Calculations on La incorporated on the Sr sublattice (La$_\text{Sr}$) in Sr(NO$_3$)$_2$ (Pa-3) (in equilibrium with the phases into which the crystal would decompose) with r2SCAN with HSE06 band edges (remark: further charges may be stable) yield a formation energy with Fermi level at valence band top (charge +1) of -1.48 eV, a formation energy with Fermi level at valence band top (charge 0) of 3.05 eV and a formation energy with Fermi level at valence band top (charge -1) of 7.48 eV. Calculations on a random alloy of V0.75Nb1.25O5 (C2/c) with hybrid DFT (HSE06) yield a calculated band gap of 3.19 eV. With r2SCAN+U, we obtain for the (001) facet of V$_2$SiO$_5$ (Fddd) (terminated by a half layer of V over 2 O) an outer atoms move out from slab middle (V) of -0.52 Å. Calculations on interstitial La in La3Cu3Sb4 (I-43d) with r2SCAN with HSE06 band edges (remark: further charges may be stable) yield a unpaired electrons (charge +4) of 1. Calculations on the (100) facet of Co$_5$PtS$_8$ (F-43m) (terminated by a half layer of Co over 2 S) with DFT (r2SCAN) yield a mean surface energy of 0.83 J/m² and a mean tensile surface stress averaged over directions of -1.2 N/m. Calculations on a dilute solid solution of yttrium in La$_3$HfBi$_5$ (P6$_3$/mcm) with r2SCAN+rVV10 (remark: it replaces La) yield a heat of solution at saturation of 0.25 eV and a change of volume of -5.7 Å³ per solute atom. With r2SCAN+rVV10 with HSE06 band edges, we obtain for a vacancy on the Se sublattice (V$_\text{Se}$) in MgZnSe$_2$ (I-42d) (in the growth that favours it most) a formation energy with Fermi level in mid gap of 2.43 eV. With r2SCAN with HSE06 band edges, we obtain for a vacancy on the Li sublattice (V$_\text{Li}$) in Rb$_2$Li$_{14}$Pb$_3$O$_{14}$ (Immm) (site 16o at 0.23 0.34 0.13) (remark: further charges may be stable) a zero phonon line (electron capture at charge 0) of 2.06 eV, a relaxation energy (electron capture at charge 0) of 1.08 eV, a mean phonon energy (electron capture at charge 0) of 56 meV, a lower bound on the Huang Rhys factor (electron capture at charge 0) of 19.1, a classical barrier to nonradiative capture (electron capture at charge 0) of 0.22 eV and an emission peak if radiative (electron capture at charge 0) of 0.98 eV. Calculations on interstitial Co in YCoO3 (Pnma) with r2SCAN with HSE06 band edges (remark: further charges may be stable) yield an emission width at 300 K (hole capture at charge +1) of 0.39 eV. With hybrid DFT (HSE06), we obtain for the (0001) facet of BiSbTe$_3$ (R3m) (terminated by Te over Bi, from the bulk band edges) an ionization energy of 5.12 eV. With DFT (r2SCAN), we obtain for a random solid solution of Al$_{0.25}$Mn$_{0.75}$B$_2$ (P6/mmm) a formation energy of -0.23 eV per atom. Calculations on a vacancy on the O sublattice (V$_\text{O}$) in β-CaSiO$_3$ (P-1) (site 2i at 0.24 0.63 0.52) with r2SCAN with HSE06 band edges yield a unpaired electrons (charge +2) of 0.00, a unpaired electrons (charge 0) of 0.00 and a unpaired electrons (charge -1) of 1.